Computed values

Compound, Symmetry, System, Theory, Remark, Result
"amine-functionalized monoclinic HfO2(001) (3.8 bridging NH2 per nm², 3.8 bridging OH per nm²)", -, "band of the symmetric N-H stretch of NH2 bonded to two Hf (one mode per cell) at the reacting site before the step N-H* + SiMe3(NMe2) → N-SiMe3* + HNMe2, cell covering 1.1 square nanometres", r2SCAN+rVV10, not checked against measurements, infrared band strength per cell for out-of-plane polarisation 1.4 km/mol
amorphous SiO2 with 4.1 Si-CH3 per nm², -, "surface Si atom (bonded to 3 O, and to N of the adsorbate; 1.5 Å below the adsorbate-free surface's top heavy atom) beside reacted atomic N (turned into CH3N (with CH3 from the slab, on Si)), coverage 0.69 per nm²", r2SCAN+rVV10, "one small patch, and a learned potential made the glass; other products may be lower", min. Si-O bond distance 1.62 angstrom; largest bonded Si–O distance 1.66 angstrom; Si(surface)-N(adsorbate) bond distance 1.71 angstrom
N(CH3)2 ligand loss from adsorbed Al(N(CH3)2)(acac) giving surface-bound Al(acac) and N(CH3)2 species on RuAl(110) (Al/Ru-terminated), -, acac: acetylacetonate, optB88-vdW//rev-vdW-DF2, this method puts whole depositions too far uphill, ΔE of reaction with adsorbates at infinite separation 0.64 eV
Si(100)-2×1 fully terminated by H–Si–Si–H dimers, -, "reaction Si-H* + Ti(C5Me5)(OMe)3 → Si-Ti(C5Me5)(OMe)2* + MeOH (ligand exchange on a hydrogen-ended surface), calculated in a cell of 1.18 square nanometers", HSE06-D3(BJ)//r2SCAN+rVV10 with a ωB97M-V cluster correction, not checked against measurements, "reactant adsorption energy (negative if bound) -0.86 eV; overall reaction energy ΔE (isolated reactants → isolated products) 0.45 eV; ΔE (separated reactants → adsorbed products, before desorption) 0.34 eV; ΔE_des (gaseous product) 0.11 eV"
zinc blende GeSi, No. 216, "Ir_Ge, ordered structure, neutral charge state with 1 unpaired electron", r2SCAN, -, Ir off-centering distance d_off 0.08 angstrom
amorphous In-Ga oxide (In:Ga = 2:1), -, "O atom (bonded to 3 In and 1 Ga; 3.55 Å from the defect) at interstitial H (charge -1; as a hydroxyl; nearest metals In at 2.4 Å, In at 2.5 Å, In at 2.5 Å, In at 2.9 Å and Ga at 3.2 Å)", r2SCAN, "such values missed their lab check; a learned potential made the glass; it may ionize in a larger cell; metals trap two of the electrons, and in HSE06 such forms are almost never as stable as charge +1; includes a lasting rearrangement of the glass", nuclear quadrupole coupling constant C_Q of ¹⁷O 3.05 MHz; electric field gradient asymmetry parameter 0.77
the gas-phase ligand exchange HfH2Cl2 + SiH4 → HfH3Cl + SiH3Cl, -, -, ωB97M-V//ωB97X-D3(BJ), -, ratio of the Eckart tunneling-corrected to the uncorrected rate constant for the highest TS at 100 °C 1; ratio of the Eckart tunneling-corrected to the uncorrected rate constant for the highest TS at 200 °C 1; ratio of the Eckart tunneling-corrected to the uncorrected rate constant for the highest TS at 300 °C 1; ratio of the Eckart tunneling-corrected to the uncorrected rate constant for the highest TS at 400 °C 1
h-BN, No. 194, "V_B-Si_B complex, at the measured lattice, charge -3, spin 1/2, about C1 symmetry, nucleus: Si with 3 N at 1.69 to 1.80 Å, part of the defect and with the most spin", HSE06, the isotropic part lacks core polarization, isotropic part of the ²⁹Si hyperfine tensor -722 MHz; anisotropic HF interaction constant b for ²⁹Si (defined by A∥ = a + 2b) -58.8 MHz
the reaction SiH3CH3* → CH3* + SiH3* on Si-terminated C54-TiSi2(111) precovered with 10.3 Cl per nm², -, 1.36 nm² cell, r2SCAN+rVV10//rev-vdW-DF2, "the same calculation in rev-vdW-DF2 missed its lab check on clean surfaces' barriers; the layer has a lower arrangement that the search missed; the barrier may be too high, as the path starts above the reactants' lowest state; the surface itself rearranges; counts from the reactant's rearranged layer; the top may be too high, as its layer is in a higher form than the reactant's; may include a further rebuilding of the surface; it binds differently on the clean surface", "ΔΔE_TS (covered − clean, each vs. gas phase) 2.36 eV"
amorphous In-Zn oxide (In:Zn = 1:1), -, "O atom (bonded to 3 In and 1 Zn; 3.55 Å from the defect) at an O vacancy (charge +2; the missing O was bonded to 3 In and 1 Zn; nearest metals Zn at 1.8 Å, In at 2.5 Å, In at 2.7 Å, In at 2.7 Å and Zn at 3.0 Å)", LAK on r2SCAN geometries, such values missed their lab check; a learned potential made the glass; includes a lasting rearrangement of the glass, nuclear quadrupole coupling constant C_Q of ¹⁷O -2.41 MHz
amorphous In-Ga-Zn-O (In:Ga:Zn = 5:1:6), -, "Zn atom (bonded to 4 O; 2.09 Å from the defect) at an O vacancy (charge +2; the missing O was bonded to 4 Zn; nearest metals Zn at 2.0 Å, Zn at 2.1 Å, Zn at 2.1 Å, Zn at 2.3 Å and Ga at 3.3 Å)", r2SCAN, such values missed their lab check; a learned potential made the glass, C_Q(⁶⁷Zn) 27.6 MHz; electric field gradient asymmetry parameter 0.27
TiTaN2, No. 141, "diffusion of interstitial Cd, ordered alloy", r2SCAN, -, net Bader charge of the Cd atom in the transition state 0.72 e; m_Cd at the TS 0 μB; defect relaxation volume in the saddle-point configuration 29.2 Å3; nearest cadmium-nitrogen distance at the transition state 1.98 angstrom; nearest cadmium-titanium distance at the transition state 2.33 angstrom